Calculated properties

Calculations on the clean RuO2(110) surface with an adsorbed Sn_4 cluster (lowest form found, unreacted with the surface) with DFT (PBEsol) (remark: the same calculation in r2SCAN+rVV10 missed its lab check; the program warned about an electronic state; the slab's magnetism may be an artefact) yield a cluster binding energy per atom with respect to atoms in vacuum (> 0 if bound) of 4.03 eV.

With HSE06+D3(BJ)//r²SCAN+rVV10, we obtain for a 2-atom Rh cluster on bare monoclinic ZrO2(-111) (lowest form found, unreacted with the surface) (remark: the same calculation in r2SCAN+rVV10 missed its lab check) a cluster binding energy per atom with respect to atoms in vacuum (> 0 if bound) of 3.00 eV.